First-principles data

Q: What does HSE06 (relaxed in HSE06) give for interstitial molecular O$_{2}$ in low-density amorphous InGaZnO$_{4}$ (ρ = 4.75 g/cm³) (void-adjacent site whose q = 0 configuration is triplet O$_{2}$ with neither O metal-bound) (remark: a learned potential made the glass; not checked against measurements, and a related check on crystals missed; one site in one model)?
A: The effective U of the defect is 0.73 eV.

Task: estimate the TASK result for a silicon monovacancy near the interface of SiO$_{2}$ with the (110) face of silicon (site with 4 bonded Si neighbours, 8.6 Å into Si from interface 1) (remark: one site in one model; the same calculation in HSE06 missed its lab check).
Answer: effective electron correlation energy, U_eff, of the defect in charge state +1 0.29 eV, effective electron correlation energy, U_eff, of the defect in charge state 0 0.73 eV and effective electron correlation energy, U_eff, of the defect in charge state -1 0.11 eV

Q: What does r²SCAN give for C_i near the SiO$_{2}$/4H-SiC(1$\bar{1}$00) interface (1.1 Å into the amorphous SiO2 from interface 1, bonded to 1 C + 1 O at charge +2, bonded to 1 O + 2 Si at charge -2) (remark: one site in one model; includes a wider rearrangement of the stack; the same calculation in HSE06 missed its lab check)?
A: The effective electron correlation energy, U_eff, of the defect in charge state 0 is 0.97 eV.

Task: estimate the HISS result for hydrogen interstitial close to the amorphous HfO$_{2}$/amorphous In$_{3}$GaZn$_{2}$O$_{8}$ interface (distance to interface 1 = 3.0 Å, in a-In$_{3}$GaZn$_{2}$O$_{8}$, CN(O) = 1 at q = +1, CN(Ga) = 1 and CN(In) = 1 at q = -1) (remark: one site in one model; the same calculation in HSE06 missed its lab check).
Answer: effective electron correlation energy, U_eff, of the defect in charge state 0 -3.80 eV

Q: What does r²SCAN give for a Ge vacancy (V_Ge) near the interface of a coherent Si$_{0.5}$Ge$_{0.5}$ film on Si(001) (distance into Si$_{0.5}$Ge$_{0.5}$ from interface 1: 2.1 Å, first coordination shell of 2 Ge and 2 Si) (remark: one site in one model; the same calculation in HSE06 missed its lab check)?
A: The effective electron correlation energy, U_eff, of the defect in charge state -1 is 0.14 eV.

Q: What does HSE06 (relaxed in HSE06) give for O-site N in amorphous Ga-Zn mixed oxide ([Ga]:[Zn] = 1:5) (O site, first coordination shell in the undefected structure: 2 Ga (1.80, 1.82 Å) + 1 Zn (1.96 Å)) (remark: a learned potential made the glass; not checked against measurements, and a related check on crystals missed; one site in one model; includes a lasting rearrangement of the glass)?
A: The effective U of the defect is 0.98 eV.

Task: estimate the HSE result for O-site N in amorphous In-Ga mixed oxide ([In]:[Ga] = 3:1) (where the host O had one 1.82 Å bond to Ga and two bonds to In of 2.23 and 2.24 Å) (remark: a learned potential made the glass; not checked against measurements, and a related check on crystals missed; a single hole may be bound too weakly; one site in one model).
Answer: effective U of the defect -0.13 eV

Q: What does HISS give for O_i in a-In-Ga-Zn-O (In:Ga:Zn = 2:3:1) (at a site where it rests at charge 0 as a peroxide ion, with O bonded to Ga at 1.91 Å, In at 2.13 Å, and O bonded to Zn at 2.05 Å, In at 2.25 Å, In at 2.62 Å) (remark: a learned potential made the glass; not checked against measurements, and a related check on crystals missed; a single hole may be bound too weakly; one site in one model)?
A: The effective U of the defect is -0.67 eV.